Computed values

## h-BN, Cl_{N} center
r2SCAN+rVV10 with HSE06 band edges results
remark: the host's gap may be too narrow
transition level above valence band (0/-2): 4.94 eV
transition level below conduction band (0/-2): 0.58 eV

## N2 at an sulfur site in freestanding monolayer 2H-MoS2
HSE06 hybrid DFT results
remark: the same atoms are lower as another defect; such values missed their lab check
transition level above valence band (+1/0): 0.36 eV
transition level below conduction band (+1/0): 1.86 eV
transition level relative to the vacuum level (+1/0): -6.01 eV
transition level above valence band (0/-1): 1.94 eV
transition level below conduction band (0/-1): 0.29 eV
transition level relative to the vacuum level (0/-1): -4.44 eV

## monoclinic HfO2 (space group P21/c), W on Hf's site, net spin 2 μB at charge -2 and 1 μB at charge -3, in a metastable form at charge -3
HISS results
remark: one charge is never the lowest (negative U); the same atoms are lower as another defect; this method missed its lab check
transition level above valence band (-2/-3): 6.56 eV
transition level below conduction band (-2/-3): 0.02 eV

## bixbyite In2O3, Tc_{In} center, lowest-energy configuration for each charge state
HSE06 hybrid DFT results
remark: its two charges lie on unlike sites or axes; not checked against measurements
transition level above valence band (+2/+1): 1.25 eV
pressure coefficient of the transition level's height above the valence band (+2/+1): -7 meV/GPa
pressure coefficient of the transition level's depth below the conduction band (+2/+1): 44 meV/GPa

## Si2CN4 (space group Aea2), interstitial O
r2SCAN with HSE06 band edges results
remark: a lower state may be missing; the host's gap may be too narrow
transition level above valence band (0/-2): 2.83 eV
transition level below conduction band (0/-2): 2.94 eV

## Ga interstitial in amorphous SiBCN with an H content of 8%, mean of per-cell minimum-energy sites
HSE06 on r2SCAN geometries results
remark: not checked against measurements; the glass is a bond-switching model; the guest binds to a flaw of the glass in some cells; a charge between them is left out, as it didn't stay on the guest
transition level above valence band (+3/+1): 0.61 eV

## O interstitial in amorphous In-Ga-Zn-O (In:Ga:Zn = 1:2:1), peroxide configuration when the defect charge is 0, one O coordinated by two Ga (1.91, 2.11 Å), the other by Ga (1.95 Å) and Zn (2.03 Å)
r2SCAN meta-GGA results
remark: a learned potential made the glass; not checked against measurements, and a related check on crystals missed; one site in one model; includes a lasting rearrangement of the glass
transition level above valence band (0/-2): 0.70 eV

## Ni atom at an interstitial site inside a suspended 2H-MoSe2 monolayer
dielectric-dependent range-separated hybrid r2SCAN results
remark: the same atoms are lower as another defect; a charge is only barely stable; such values missed their lab check
transition level above valence band (+1/0): 0.04 eV
transition level below conduction band (+1/0): 2.39 eV
transition level relative to the vacuum level (+1/0): -5.94 eV

## rhombohedral LiNbO3 (space group No. 161), N_{O} center
HSE06 hybrid DFT results
remark: the host's gap is unsure; not checked against measurements
transition level above valence band (+4/-1): 2.40 eV
transition level below conduction band (+4/-1): 2.83 eV

## β-Si3N4, B_{Si}-C_{Si} associate, lowest-energy configuration for each charge state
r2SCAN meta-GGA results
remark: its two charges lie on unlike sites or axes; not checked against measurements
transition level above valence band (+1/0): 0.04 eV
pressure coefficient of the transition level's height above the valence band (+1/0): -6 meV/GPa
pressure coefficient of the transition level's depth below the conduction band (+1/0): 20 meV/GPa

## α-quartz SiO2 (space group No. 154), Au_{i} center, total magnetization (μB): 1 for q = +2, 0 for q = +1
HSE06 hybrid DFT results
transition level above valence band (+2/+1): 0.68 eV
transition level below conduction band (+2/+1): 7.14 eV

## 2H-WS2 (space group No. 194), Mg_{i} center
r2SCAN+rVV10 with HSE06 band edges results
remark: a lower state may be missing; may be too deep; a charge may not be stable; only probably shallow
transition level above valence band (+1/0): 1.46 eV
transition level below conduction band (+1/0): 0.12 eV

## rutile MgF2, C_{i} center
DD-RSH-CAM results
remark: a lower state may be missing; the host's gap may be too wide; this method missed its lab check
transition level above valence band (+4/+2): 5.77 eV
transition level below conduction band (+4/+2): 8.44 eV
transition level above valence band (+2/0): 8.30 eV
transition level below conduction band (+2/0): 5.91 eV
transition level above valence band (0/-1): 10.67 eV
transition level below conduction band (0/-1): 3.54 eV

## O2 at an tellurium site in freestanding monolayer 2H-MoTe2
rev-vdW-DF2 results
remark: such values missed their lab check
transition level above valence band (+1/0): -0.22 eV
transition level below conduction band (+1/0): 1.32 eV
transition level relative to the vacuum level (+1/0): -5.30 eV
transition level above valence band (0/-1): 1.26 eV
transition level below conduction band (0/-1): -0.15 eV
transition level relative to the vacuum level (0/-1): -3.82 eV

## tetragonal BaTiO3 (space group No. 99), Hf_{Ba} center
r2SCAN with HSE06 band edges + a hydrogenic model with r2SCAN's band mass results
remark: the perfect host is probably unstable at 0 K; spin-orbit coupling matters here, and is left out; less sure for a partly filled d or f shell; the host's gap is unsure
transition level above valence band (+2/+1): 3.30 eV
transition level below conduction band (+2/+1): 0.00 eV
transition level above valence band (+1/0): 3.31 eV
transition level below conduction band (+1/0): 0.00 eV

## HfZrO4 (space group P-1), Si on Hf's site, an ordered alloy
G0W0@r2SCAN + r2SCAN relaxation energies results
remark: the carriers may be the host's own; a charge may not be stable; the host's gap may be too narrow; the carriers probably lie mostly on the host's atoms; not converged with the cell's size; not checked against measurements
transition level above valence band (+4/+3): 0.76 eV